First-principles data

Crystal, Space group, Case, Theory, Remark, Result
TlCuCd₂Sb₂Se₄S₂, I4̄2m, -, DFT-r2SCAN, -, net spin moment 0.00 μ_B/atom
aluminium monotelluride, R3m, -, r2SCAN+rVV10, -, ΔE_f -0.44 eV/atom
GeNb₂O₅S, Cc, -, r2SCANh, -, ΔE_f -2.21 eV/atom
Li₂CuSb (lithium copper antimonide), F4̄3m, (331) surface, DFT-r2SCAN, may be polar, surface energy per unit area 0.59 J/m2